Calculated properties

HSE06 gives Ba5Y2Al2ZrO13 [P63/mmc] a calculated minimum direct energy gap of 3.94 eV and a calculated energy gap including spin-orbit interaction of 3.94 eV.
GW (G0W0 from r2SCAN) gives scheelite-type strontium molybdate a calculated minimum direct energy gap of 6.23 eV, a Z_VBM of 0.76, a quasiparticle weight at the conduction band minimum of 0.80, a calculated energy gap including spin-orbit interaction of 6.22 eV and a calculated smallest direct gap including spin–orbit coupling (SOC) of 6.22 eV.
HSE06 predicts that CuMnPdO4 [Imma] has a calculated minimum direct energy gap of 1.17 eV.
HSE06 predicts that cubic barium gold scandium oxide Ba2AuScO6 [No. 225] has a calculated minimum direct energy gap of 2.98 eV, a calculated energy gap including spin-orbit interaction of 2.92 eV and a calculated smallest direct gap including spin–orbit coupling (SOC) of 2.92 eV.